Simulation summary

* LuO8ScTa2 in P2, no. 3: DFT-PBEsol calculated energy band gap 4.15 eV
* ClCuGaP in I212121, no. 24, -0.5% biaxial strain parallel to (001): PET-OMAD-S (machine-learned potential) energy relative to the unstrained structure 0.288 meV atom⁻¹, average in-plane normal stress (+ tensile, − compressive) -0.444 GPa
* AgOSeV in Pmm2, no. 25: DFT-r2SCAN magnetization M 0.49 Bohr magnetons per atom
* HfS3SeSn in P3m1, no. 156, [1-100] axis strained uniaxially by +1.2%: r²SCAN+rVV10 hole conductivity effective mass (directional harmonic mean) 0.342 m_0
* Ge8Si7Sn in Cm, no. 8, -2.4% biaxial strain parallel to (100): GFN1-xTB (tight binding) cell volume per atom 22.9 Å³ per atom
* Cl6Cs2Mn in Fm-3m, no. 225: MACE-MPA-0 (machine-learned potential) cell volume per atom 32.8 Å³ per atom
* Ta2InC in P63/mmc: SCAN density of electronic states g(E) within roughly 0.2 eV on either side of the Fermi level 0.407 states/eV per atom
* PtCu3 in Pm-3m: DFT-PBEsol cell volume per atom 12.3 Å³ per atom